Neutral helium at an interstitial site in Al<sub>2</sub>Ti<sub>3</sub>W (#123) (24 atoms per supercell, pure elements as reference) was studied in SG4 (remark: doubtful: it includes the strain energy of another functional's geometry), where its formation energy E<sub>f</sub> equals 3.38 eV.
The (0001) surface of BaMg3 (P63/mmc) (8.0 Å film) was studied in HSE, where its average DOS within approximately ±0.2 eV of the Fermi level equals 0.747 states/eV per atom.
Within HISS+SOC, a (110)-oriented Al<sub>3</sub>Ni<sub>2</sub>Ta surface (#123) (slab thickness = 4.0 Å) is found to have a work function Φ of 4.45 eV.
Within rVV10, phosphorus on the sulfur site (site 1 of 2) in CrS<sub>2</sub> (#160) (1/32 substitution) is found to have an energy of substitution of 1.47 eV.
Nitrogen on the carbon site (next to 1 Si) in C<sub>3</sub>Ge<sub>2</sub>Si<sub>4</sub>Sn (#156) (1/9 substitution) was studied in PET-OMat-S (machine-learned potential), where its energy of substitution equals -0.48 eV.
Within r²SCAN, Ti2ZrMoSe3S5 (Cm) (remark: doubtful: it includes the strain energy of another functional's geometry) is found to have a ΔE<sub>f</sub> of -1.27 eV atom⁻¹.
Within PBEsol+U, UCd2O5 (C2/c) is found to have a calculated maximum bandgap in the neighbourhood of the Fermi energy of 2.774 eV and a calculated electronic gap between occupied and empty levels of 2.774 eV.
a (001)-oriented AgPt<sub>4</sub> surface (#12) (slab thickness = 6.0 Å) was studied in r2SCAN+rVV10 (remark: doubtful: it includes the strain energy of another functional's geometry), where its surface energy σ equals 2.20 J m-2.
Within r2SCAN+rVV10, a (110)-oriented CoGaTi<sub>2</sub> surface (#123) (slab thickness = 7.8 Å) is found to have an average DOS within approximately ±0.2 eV of the Fermi level of 0.893 states/eV per atom.
InMg<sub>3</sub>O (#221) was studied in GGA-PBEsol, where its ΔE<sub>f</sub> equals -1.00 eV atom⁻¹.
Within HSE, a (101)-oriented ordered Ba<sub>2.5</sub>Ca<sub>0.5</sub>Mg<sub>2</sub> surface (#123) (slab thickness = 16.7 Å) is found to have an average DOS within approximately ±0.2 eV of the Fermi level of 0.994 states/eV per atom.
Within HSE, a (11-20)-oriented AuInPd<sub>2</sub>Sc<sub>4</sub> surface (#166) (slab thickness = 9.5 Å) (remark: doubtful: it includes the strain energy of another functional's geometry) is found to have a surface energy σ of 1.15 J m-2.